First-principles data

| Formula | Space group | Case | Functional | Remark | Result |
|---|---|---|---|---|---|
| hafnium zirconium titanium arsenide HfZrTi₂As₂ | I4mm | (100)-oriented surface, 7.5-Å-thick slab | HSE | - | calculated energy gap 0.00 eV |
| Ge₂Bi₂Se₅ | P3̄m1 | - | MS0 | doubtful: it includes the strain energy of another functional's geometry | formation enthalpy -0.23 eV/atom |